When Cu2CdGeSe4 (I-42m) is measured, the band gap is 1.2 eV (α, stannite type). Calculations on tetragonal copper cadmium germanium selenide with HSE06 hybrid DFT yield a theoretical band-gap energy of 0.87 eV.